First-principles data

We ran r²SCAN+rVV10 on TlSmGeBr6 [P312] and found that its electron effective mass is 1.30 m_e.
When monoclinic K2TiOSe2 [C2/m, monoclinic] is calculated with r²SCAN+rVV10, the electron effective mass is 8.90 m_e.
We ran r²SCAN+rVV10 on monoclinic Tl6Br5F [C2/m, monoclinic] and found that its electron effective mass is 0.31 m_e.
When rhombohedral BaOsF6 [R-3, rhombohedral] is calculated with r2SCAN, the electron effective mass is 38.00 m_e.
When MgAlF5 [Immm] is calculated with r2SCAN, the electron effective mass is 0.56 m_e.
When CaCoRuO6 [P312] is calculated with r²SCAN+U, the electron effective mass is 4.10 m_e.
When monoclinic Sr3Sn2MoO9 [C2/m, monoclinic] is calculated with r²SCAN+U, the electron effective mass is 2.40 m_e.
We ran r²SCAN+rVV10 on MnAl2Te4 [Fd-3m] and found that its electron effective mass is 0.37 m_e.
When C5H11MnNO6 [Cc] is calculated with r²SCAN+U+rVV10, the electron effective mass is 11.00 m_e.
When C12H20BPSi [P21] is calculated with r²SCAN+rVV10, the electron effective mass is 4.80 m_e.
We ran r2SCAN on tetragonal SrGe2P2 [P42mc, tetragonal] and found that its electron effective mass is 0.42 m_e.
We ran r2SCAN on triclinic Cu2Zn3(AsO4)4 [P1, triclinic] and found that its electron effective mass is 7.10 m_e.
We ran r²SCAN+U on monoclinic tetratitanium heptoxide [C2/m, monoclinic] and found that its electron effective mass is 3.30 m_e.
We ran r²SCAN+U+rVV10 on RbCrSbCl6 [C2] and found that its electron effective mass is 12.00 m_e.
When rhombohedral CoPdF6 [R-3, rhombohedral] is calculated with r²SCAN+U, the electron effective mass is 3.90 m_e.
We ran r²SCAN+rVV10 on monoclinic Cs3TmY2S6 [C2/m, monoclinic] and found that its electron effective mass is 0.48 m_e.
When C11H8Cl2N2OS [P-1] is calculated with r²SCAN+rVV10, the electron effective mass is 7.40 m_e.
When orthorhombic Ca11InP9 [Iba2, orthorhombic] is calculated with r2SCAN, the electron effective mass is 1.70 m_e.
When trigonal cesium aluminum molybdate [P-3m1, trigonal] is calculated with r2SCAN, the electron effective mass is 5.10 m_e.
When monoclinic C18H16Br2N4 [P21/c, monoclinic] is calculated with r²SCAN+rVV10, the electron effective mass is 4.60 m_e.
We ran r²SCAN+rVV10 on monoclinic platinum(II) sulfate [Cc, monoclinic] and found that its electron effective mass is 1.40 m_e.
We ran r²SCAN+rVV10 on monoclinic C3H3BrN2 [P21/c, monoclinic] and found that its electron effective mass is 3.40 m_e.
When monoclinic ordered Rb0.5Li0.5FeCl4 [C2/m, monoclinic] is calculated with r²SCAN+U+rVV10, the electron effective mass is 33.00 m_e.
When orthorhombic Rb2CuCl2F2 [Immm, orthorhombic] is calculated with r2SCAN, the electron effective mass is 4.80 m_e.